Calculated properties

a-InGaZnO4 model prepared by cooling at 270 K/ps, In atom (bonded to 6 O; 2.57 Å from the defect) at an O vacancy with one H 4.0 Å away (charge -1; as H on metal; the missing O was bonded to 2 In and 1 Ga; the metals nearest to the vacant site are Zn at 1.7 Å, In at 2.0 Å, In at 2.5 Å, Zn at 3.0 Å and Ga at 3.5 Å) by LAK on r2SCAN geometries (remark: such values missed their lab check, which had only other elements; a learned potential made the glass; it may ionize in a larger cell; metals trap two of the electrons, and in HSE06 such forms are almost never as stable as charge +1; the sign means little, as η is near 1) -> QCC C_Q for In-115 -304 MHz
indium gallium oxide (amorphous, 1 In per 1 Ga), In atom (bonded to 6 O; 3.57 Å from the defect) at interstitial H (charge +1; as a hydroxyl; nearest metals Ga at 2.3 Å, Ga at 2.4 Å, Ga at 2.7 Å, Ga at 2.8 Å and In at 2.9 Å) by LAK on r2SCAN geometries (remark: such values missed their lab check, which had only other elements; a learned potential made the glass) -> QCC C_Q for In-115 136 MHz
amorphous In-Zn oxide (In:Zn = 1:2), In atom (bonded to 6 O; 3.29 Å from the defect) at an O vacancy holding one H (charge +1; as H on metal; the missing O was bonded to 2 In and 2 Zn; nearest metals Zn at 1.9 Å, In at 2.0 Å, Zn at 2.3 Å, In at 2.4 Å and Zn at 3.3 Å) by LAK on r2SCAN geometries (remark: such values missed their lab check, which had only other elements; a learned potential made the glass) -> QCC C_Q for In-115 140 MHz
In-Ga-Zn oxide (amorphous, 10:1:1 metal atomic ratio), In atom (bonded to 5 O; 3.69 Å from the defect) at interstitial H (charge -1; as H on metal; nearest metals Zn at 1.9 Å, Ga at 2.0 Å, In at 2.1 Å, In at 3.1 Å and In at 3.1 Å) by HSE06 on r2SCAN geometries (remark: such values missed their lab check, which had only other elements; a learned potential made the glass; usually not the lowest form at this charge) -> QCC C_Q for In-115 155 MHz
indium zinc oxide (amorphous, 5 In per 1 Zn), In atom (bonded to 5 O at 2.00 to 2.21 Å), non-defective cell, melt-quench realization 6 by DFT-r2SCAN (remark: such values missed their lab check, which had only other elements; a learned potential made the glass) -> QCC C_Q for In-115 327 MHz, asymmetry parameter of the nuclear quadrupole interaction 0.88
In-Ga-Zn oxide (amorphous, 2:1:3 metal atomic ratio), In atom (bonded to 5 O; to 6 O without the defect; 2.35 Å from the defect) at an O vacancy holding one H (charge -1; as H on metal; the missing O was bonded to 2 In and 1 Ga; nearest metals Ga at 2.0 Å, In at 2.4 Å, In at 2.4 Å, Zn at 3.1 Å and Ga at 3.1 Å) by HSE06 on r2SCAN geometries (remark: such values missed their lab check, which had only other elements; a learned potential made the glass; it may ionize in a larger cell; metals trap two of the electrons, and in HSE06 such forms are almost never as stable as charge +1; includes a lasting rearrangement of the glass) -> QCC C_Q for In-115 -238 MHz
amorphous In-Ga oxide (In:Ga = 2:1), In atom (bonded to 7 O; to 6 O without the defect; 2.71 Å from the defect) at an O vacancy holding two H (charge +2; as one H on metal and a hydroxyl; the missing O was bonded to 2 In and 2 Ga; nearest metals Ga at 1.9 Å, In at 2.2 Å, In at 2.3 Å, Ga at 3.3 Å and Ga at 3.5 Å) by DFT-r2SCAN (remark: such values missed their lab check, which had only other elements; a learned potential made the glass) -> QCC C_Q for In-115 159 MHz, asymmetry parameter of the nuclear quadrupole interaction 0.89
In-Ga-Zn oxide (amorphous, 1:1:4 metal atomic ratio), In atom (neighbours O at 2.11, 2.12, 2.14, 2.18 and 2.24 Å; nearest metal Zn at 3.13 Å; 2.67 Å from the defect) at interstitial H (charge +1; as a hydroxyl; nearest metals Zn at 2.4 Å, Zn at 2.4 Å, Zn at 2.4 Å, Zn at 2.6 Å and In at 2.7 Å) by LAK on r2SCAN geometries (remark: such values missed their lab check, which had only other elements; a learned potential made the glass; includes a lasting rearrangement of the glass) -> QCC C_Q for In-115 274 MHz, asymmetry parameter of the nuclear quadrupole interaction 0.30
amorphous In-Ga-Zn oxide (In:Ga:Zn = 2:1:1), In atom (bonded to 5 O; 1.89 Å from the defect) at an O vacancy (charge +2; the missing O was bonded to 1 In, 2 Ga and 1 Zn; nearest metals In at 1.9 Å, Ga at 2.2 Å, Zn at 2.2 Å, Ga at 2.3 Å and Zn at 2.9 Å) by HSE06 on r2SCAN geometries (remark: such values missed their lab check, which had only other elements; a learned potential made the glass) -> QCC C_Q for In-115 267 MHz
In-Ga-Zn oxide (amorphous, 3:1:1 metal atomic ratio), In atom (bonded to 6 O at 2.11 to 2.36 Å), non-defective cell, melt-quench realization 5 by HSE06 on r2SCAN geometries (remark: such values missed their lab check, which had only other elements; a learned potential made the glass; the sign means little, as η is near 1) -> QCC C_Q for In-115 166 MHz
amorphous In-Ga-Zn oxide (In:Ga:Zn = 5:1:6), In atom (bonded to 4 O; to 6 O without the defect; 2.23 Å from the defect) at an O vacancy holding one H (charge -1; as H on metal; the missing O was bonded to 4 In; nearest metals In at 1.5 Å, In at 2.1 Å, In at 2.2 Å, In at 2.5 Å and Zn at 3.7 Å) by LAK on r2SCAN geometries (remark: such values missed their lab check, which had only other elements; a learned potential made the glass; it may ionize in a larger cell; metals trap two of the electrons, and in HSE06 such forms are almost never as stable as charge +1) -> QCC C_Q for In-115 -252 MHz
In-Ga-Zn oxide (amorphous, 1:4:1 metal atomic ratio), In atom (bonded to 6 O at 2.06 to 2.45 Å), non-defective cell, melt-quench realization 7 by HSE06 on r2SCAN geometries (remark: such values missed their lab check, which had only other elements; a learned potential made the glass) -> QCC C_Q for In-115 261 MHz
amorphous In-Ga-Zn oxide (In:Ga:Zn = 2:3:1), In atom (bonded to 5 O; to 6 O without the defect; 2.25 Å from the defect) at an O vacancy with one H 2.9 Å away (charge -1; as H on metal; the missing O was bonded to 1 In and 2 Ga; the metals nearest to the vacant site are Ga at 1.4 Å, Ga at 1.6 Å, In at 2.2 Å, Ga at 2.8 Å and Ga at 3.5 Å) by HSE06 on r2SCAN geometries (remark: such values missed their lab check, which had only other elements; a learned potential made the glass; metals trap two of the electrons, and in HSE06 such forms are almost never as stable as charge +1) -> QCC C_Q for In-115 324 MHz
In-Ga-Zn oxide (amorphous, 5:1:3 metal atomic ratio), In atom (bonded to 4 O; to 5 O without the defect; 2.51 Å from the defect) at an O vacancy (charge +2; the missing O was bonded to 3 In and 1 Zn; nearest metals Zn at 2.2 Å, In at 2.4 Å, In at 2.5 Å, In at 2.6 Å and In at 3.0 Å) by LAK on r2SCAN geometries (remark: such values missed their lab check, which had only other elements; a learned potential made the glass) -> QCC C_Q for In-115 -290 MHz
amorphous In-Ga oxide (In:Ga = 1:5), In atom (bonded to 5 O; 2.61 Å from the defect) at an O vacancy holding two H (charge +2; as one H on metal and a hydroxyl; the missing O was bonded to 3 Ga; nearest metals Ga at 1.9 Å, Ga at 1.9 Å, Ga at 3.1 Å, Ga at 3.8 Å and Ga at 3.9 Å) by LAK on r2SCAN geometries (remark: such values missed their lab check, which had only other elements; a learned potential made the glass) -> QCC C_Q for In-115 -231 MHz
In-Ga-Zn oxide (amorphous, 3:1:2 metal atomic ratio), In atom (bonded to 5 O; 3.62 Å from the defect) at an O vacancy (charge +2; the missing O was bonded to 2 In and 1 Zn; nearest metals Zn at 2.2 Å, In at 2.3 Å, In at 2.4 Å, Zn at 2.7 Å and In at 3.0 Å) by LAK on r2SCAN geometries (remark: such values missed their lab check, which had only other elements; a learned potential made the glass; includes a lasting rearrangement of the glass) -> QCC C_Q for In-115 -110 MHz
In-Ga-Zn oxide (amorphous, 3:2:1 metal atomic ratio), In atom (bonded to 6 O at 2.02 to 2.50 Å), non-defective cell, melt-quench realization 5 by DFT-r2SCAN (remark: such values missed their lab check, which had only other elements; a learned potential made the glass) -> QCC C_Q for In-115 -286 MHz, asymmetry parameter of the nuclear quadrupole interaction 0.70
indium gallium oxide (amorphous, 3 In per 1 Ga), In atom (bonded to 5 O at 2.08 to 2.17 Å), non-defective cell, melt-quench realization 5 by HSE06 on r2SCAN geometries (remark: such values missed their lab check, which had only other elements; a learned potential made the glass) -> QCC C_Q for In-115 147 MHz
In-Ga-Zn oxide (amorphous, 2:1:2 metal atomic ratio), In atom (bonded to 5 O; 2.57 Å from the defect) at an O vacancy holding two H (charge +2; as one H on metal and a hydroxyl; the missing O was bonded to 3 In and 1 Zn; nearest metals Zn at 1.9 Å, In at 2.1 Å, In at 2.2 Å, Ga at 3.7 Å and In at 3.8 Å) by HSE06 on r2SCAN geometries (remark: such values missed their lab check, which had only other elements; a learned potential made the glass) -> QCC C_Q for In-115 -205 MHz
indium zinc oxide (amorphous, 2 In per 1 Zn), In atom (neighbours O at 2.16, 2.23, 2.24, 2.27 and 2.29 Å; H at 1.86 Å; nearest metal Zn at 3.16 Å; 1.86 Å from the defect) at an O vacancy holding one H (charge +1; as H on metal; the missing O was bonded to 2 In and 2 Zn; nearest metals Zn at 2.2 Å, Zn at 2.3 Å, In at 2.3 Å, In at 2.6 Å and In at 3.0 Å) by LAK on r2SCAN geometries (remark: such values missed their lab check, which had only other elements; a learned potential made the glass) -> QCC C_Q for In-115 -169 MHz, asymmetry parameter of the nuclear quadrupole interaction 0.82
indium gallium oxide (amorphous, 1 In per 2 Ga), In atom (bonded to 6 O at 2.06 to 2.28 Å), non-defective cell, melt-quench realization 5 by HSE06 on r2SCAN geometries (remark: such values missed their lab check, which had only other elements; a learned potential made the glass) -> QCC C_Q for In-115 -196 MHz
amorphous In2O3 (a-In2O3), In atom (bonded to 5 O; to 6 O without the defect; 2.68 Å from the defect) at an O vacancy (charge +2; the missing O was bonded to 4 In; nearest metals In at 2.1 Å, In at 2.3 Å, In at 2.6 Å, In at 2.7 Å and In at 3.3 Å) by HSE06 on r2SCAN geometries (remark: such values missed their lab check, which had only other elements; a learned potential made the glass) -> QCC C_Q for In-115 225 MHz
In-Ga-Zn oxide (amorphous, 4:1:1 metal atomic ratio), In atom (bonded to 5 O; 3.15 Å from the defect) at interstitial H (charge -1; as H on metal; nearest metals Ga at 1.6 Å, In at 2.8 Å, In at 3.1 Å, In at 3.3 Å and Ga at 3.3 Å) by LAK on r2SCAN geometries (remark: such values missed their lab check, which had only other elements; a learned potential made the glass; usually not the lowest form at this charge; the sign means little, as η is near 1) -> QCC C_Q for In-115 -170 MHz